DFT results

benitoite-type BaSi₄O₉ | HISS | calculated largest Eg near the Fermi energy 7.105 eV | calculated electronic gap between occupied and empty levels 7.105 eV
TaVO₅ in P-1, no. 2 | vdW-DF (remark: doubtful: it includes the strain energy of another functional's geometry) | energy relative to the composition-weighted average of Ta₂O₅ and V₂O₅ in their C2/c forms 20.90 meV atom⁻¹
Zr₂V₃Ir in R-3m, no. 166 | PBEsol | C33 303.6 GPa | C44 78.11 GPa | Poisson's ratio νH in the Hill approximation 0.337 | longitudinal sound velocity vl (polycrystalline) 5.604 km/s | vt (polycrystal) 2.780 km/s | Debye temperature from elastic constants 367.9 K
ScAlN₂ in R3m, no. 160, neutral vacancy on the Sc sublattice (VSc) (site 1 of 2), 32 atoms per supercell | AM05 (remark: doubtful: the moment doesn't fit the electron count, so bands are partly filled on this k-mesh) | net μ_spin per cell 1.863 μ_B | maximum atom-resolved spin moment 0.371 μ_B
Cu2Pt2NiAl5 in Amm2 | PBEsol | bulk modulus B0 163 GPa
TlSe-type InGaTe₂, Sn on the In site (SnIn), 1/8 substitution | r²SCAN (remark: doubtful: the cell's symmetry or starting geometry may have kept it from a lower structure) | mean distance between the dopant and its 10 nearest neighbours 3.530 Å
Au2Cu2Sn in P4/mbm | r²SCAN | calculated band gap Eg 0.00 eV
KNaTeBr6 in P312 | PBEsol (remark: without LO-TO splitting) | highest optical phonon frequency at Γ 198 1/cm
CdInGaSe2Te2 in C2 | HSE06 | a-axis length 8.574 Å | unit-cell parameter b 11.48 Å | lattice parameter c 6.157 Å | density 5.339 g/cm^3 | average nearest-neighbour interatomic distance 2.550 Å | average bond length from Cd to its 4 closest atoms 2.761 Å
Ir₄CuGa₃ in I4/mmm, no. 139, (1 0 0) surface plane, film 10.6 angstroms in thickness | HSE06 | calculated band gap Eg 0.00 eV
CrIrCo₂ in Cmcm, no. 63, (0 0 1) surface plane, film 8.0 angstroms in thickness | PET-OMat-S (machine-learned potential) | surface formation energy 2.45 J/m²
SrAuIn in Pnma, no. 62, (1 0 0) surface plane, film 11.5 angstroms in thickness | MACE-MPA-0 (machine-learned potential) | surface formation energy 0.68 J/m²